Calculated properties

r2SCAN predicts that the (110) surface of Rh2NiGe in Fm-3m (4.2 Å film) has a work function of 4.70 eV.
PBEsol predicts that the (100) surface plane of TaAsTe in Immm (film thickness 5.4 Å) has a work function of 4.52 eV.
HSE06 predicts that a (11-20) thin film of In2AuCoSb2 (thickness: approx. 9 Å, indexing: ordered cell, substitution: Ga for outermost In) has a work function of 4.55 eV.
PBEsol predicts that the (100) surface plane of BaIr2In5 in Immm (film thickness 8.7 Å) has a work function of 3.95 eV.
HISS predicts that the (010) surface of Ba3Ge4 in Immm (10.0 Å film) has a work function of 3.06 eV.
HSE06 predicts that the (100) surface plane of Sc2Pt2Ga in Immm (film thickness 6.3 Å) has a work function of 3.97 eV.
r2SCAN+SOC gives the (010) surface plane of RuRhPtAl3 in Amm2 (film thickness 4.2 Å) a work function of 4.87 eV.
PBEsol gives the (10-10) surface of Y6GaSb2 in P-62m (14.1 Å film) a work function of 3.16 eV.
rMS-RPBEl predicts that the (010) surface plane of Zr5FePt2 in Pbam (film thickness 10.3 Å) has a work function of 3.33 eV.
PBEsol gives the (110) surface plane of Mn2CoAl in P4mm (film thickness 6.0 Å) (remark: doubtful) a work function of 4.92 eV.
r2SCAN+SOC predicts that the (110) surface of Au4Ag3 in Immm (11.7 Å film) has a work function of 4.85 eV.
PBEsol predicts that the (11-20) surface plane of CoPd in P-6m2 (film thickness 5.3 Å) has a work function of 4.76 eV.
vdW-DF gives the (110) surface plane of Rh5Pd in P4/mmm (film thickness 5.7 Å) a work function of 4.82 eV.
vdW-DF3-opt2 gives the (010) surface plane of NbVC in Pnma (film thickness 8.9 Å) a work function of 3.82 eV.
r2SCAN gives the (001) surface plane of Ag4Cu in C2/c (film thickness 9.2 Å) a work function of 4.48 eV.
HSE06 gives a (101) thin film of Sc3Ru2Pt (parent-cubic {310} orientation, thickness of about 12 Å, with replacement of the outermost ruthenium by cobalt) (remark: doubtful: the result may owe much to the strain of another method's geometry) a work function of 3.34 eV.
LDA gives a (001) film of Ni4Au2Si7 (about 8 Å thick, with Co for the outermost Ni) a work function of 5.07 eV.
N12 gives the (100) surface plane of Sc5Bi4Te in I4/m (film thickness 9.3 Å) a work function of 3.57 eV.
HSE06 gives the (010) surface plane of FeCo5Al6 in Cmmm (film thickness 12.0 Å) a work function of 4.67 eV.
PBEsol predicts that a Sb_Te center in a sheet of ZrTeS4 (site fraction 1/6) has a work function of 5.94 eV.
LDA gives the (11-20) surface plane of CaAg2Ga in R-3m (film thickness 11.3 Å) a work function of 3.83 eV.
HSE06 gives the (101) surface plane of Zr4CoPt in P4/mcc (film thickness 4.1 Å) a work function of 3.46 eV.
optPBE-vdW gives the (10-10) surface plane of Sr6PtBi2 in P-62m (film thickness 22.9 Å) a work function of 2.66 eV.
v2-sregTM predicts that the (010) surface of Sr3Al2Sn4 in C2/m (6.8 Å film) has a work function of 3.31 eV.